- Si(001)-(2×1) slab with the remaining surface sites passivated by hydrogen, band of the twist of GeH2 bonded to two Si (mixed with the wag of GeH2 bonded to two Si; one mode per cell) at the reacting site before the step Cl* + H* → HCl(g) (with both atoms from the first of two neighbouring top atoms that aren't dimerised (SiH-Cl and GeH-H); each site atom also has an outer H), 2.4 nm² supercell: r²SCAN+rVV10 (remark: not checked against measurements; this method's intensities are noisy on Si and Ge, and weak ones by twofold or more) IR intensity per cell from the dynamic dipole normal to the surface 0.0 km/mol
- amorphous SiO2 with 4.1 OH per nm², band of the bend of OH bonded to Si (mixed with the Si-O stretch of OH bonded to Si; motion of the slab's own bonds; the higher in wavenumber of 2 such; 2 modes per cell) at the reacting site before the step O-H* + O-SiCl3* → (O)2SiCl2* + HCl (earlier: SiCl4 binds at O-H and loses Cl as HCl), 1.5 nm² cell: rev-vdW-DF2 (remark: not checked against measurements; one small patch, and a learned potential made the glass) IR intensity per cell from the dynamic dipole normal to the surface 62 km/mol
- hydroxylated (0001) surface of α-Al2O3 at a bridging OH coverage of 15.3 nm⁻², band of the O-H stretch of OH bonded to two Al (the lower in wavenumber of 2 such; one mode per cell) at the reacting site before the step O-H* + SiCl4 → O-SiCl3* + HCl, 1.4 nm² supercell: PBEsol (remark: not checked against measurements; rough, from few k-points) infrared intensity per cell, sum of the two in-plane polarizations 27 km/mol
- NH2/NH-terminated β-Si3N4(0001) (6.0 NH2 nm⁻², 6.0 NH nm⁻²), band of the Si-N stretch of NH bonded to Hf and Si (mixed with the motion of the slab's own bonds; one mode per cell) at the reacting site after the step N-H* + Hf(NMe2)4 → N-Hf(NMe2)3* + HNMe2, 1.5 nm² supercell: PBEsol (remark: not checked against measurements; the product may have lower forms; rough, from few k-points) infrared intensity per cell, sum of the two in-plane polarizations 27 km/mol